Calculated properties

r2SCAN+rVV10 run on CoNi2Al2 (#139), (001)-oriented surface, 7.2 Å film finished: density of states within about 0.2 eV of the Fermi level = 0.674 states/eV per atom
r2SCAN meta-GGA run on YZr4N4 (#87) finished: density of states within about 0.2 eV of the Fermi level = 0.329 states/eV per atom
rev-vdW-DF2 run on ScZrIn (#194), (10-10)-oriented surface, 4.3 Å film (remark: doubtful: the cells may differ in a second way, such as a distortion that only some of them made, so their differences needn't come from the stated change) finished: density of states within about 0.2 eV of the Fermi level = 1.755 states/eV per atom
HISS run on V8Ir (#139), (110)-oriented surface, 12.6 Å film finished: density of states within about 0.2 eV of the Fermi level = 0.724 states/eV per atom
r2SCAN meta-GGA run on Zr3RhN, (110)-oriented slab, about 9 Å thick (on the ordered crystal's own axes), with Hf for the outermost Zr finished: density of states within about 0.2 eV of the Fermi level = 0.765 states/eV per atom
DFT-LDA run on IrCu, (110) film, about 8 Å thick ({110} on the underlying tetragonal axes) finished: density of states within about 0.2 eV of the Fermi level = 1.111 states/eV per atom
HISS run on VPd5 (Cmmm) finished: density of states within about 0.2 eV of the Fermi level = 0.407 states/eV per atom, spin polarisation near the Fermi level = 31.64 %, largest spin moment on one atom = 2.002 μB
r2SCAN meta-GGA run on TaMoNiAl (#216), (110)-oriented surface, 8.7 Å film finished: density of states within about 0.2 eV of the Fermi level = 0.679 states/eV per atom
r2SCAN meta-GGA run on Ta2BP (P63/mmc), (11-20) surface, 6.6 Å film finished: density of states within about 0.2 eV of the Fermi level = 0.500 states/eV per atom
r2SCAN meta-GGA run on CaZn (#221) finished: density of states within about 0.2 eV of the Fermi level = 0.621 states/eV per atom, mean Fermi velocity = 6.993 10⁵ m/s
LDA (VWN) run on VRh5 (#65) finished: density of states within about 0.2 eV of the Fermi level = 0.813 states/eV per atom
DFT (PBEsol) run on Mg4IrPtSi2 (#187) finished: density of states within about 0.2 eV of the Fermi level = 0.163 states/eV per atom, shear modulus (Hill average) = 72.36 GPa, Young's modulus (Hill average) = 178.9 GPa, elastic constant C11 = 258.3 GPa, elastic constant C12 = 114.2 GPa, elastic constant C13 = 40.47 GPa
r2SCAN meta-GGA run on Zr6AlAs2, (10-10)-oriented slab, about 13 Å thick (on the ordered crystal's own axes), with Ti for the outermost Zr finished: density of states within about 0.2 eV of the Fermi level = 0.544 states/eV per atom, spin polarisation near the Fermi level = 1.16 %, largest spin moment on one atom = 1.254 μB
HSE06 hybrid DFT run on BaNiGa2 (#166), (11-20)-oriented surface, 8.3 Å film (remark: doubtful) finished: density of states within about 0.2 eV of the Fermi level = 0.728 states/eV per atom
DFT (PBEsol) run on MgLa2Y (#119), (100)-oriented surface, 12.3 Å film finished: density of states within about 0.2 eV of the Fermi level = 1.434 states/eV per atom
optPBE-vdW run on FePd4 (#87), (110)-oriented surface, 8.6 Å film finished: density of states within about 0.2 eV of the Fermi level = 0.916 states/eV per atom, spin polarisation near the Fermi level = -49.78 %, largest spin moment on one atom = 3.243 μB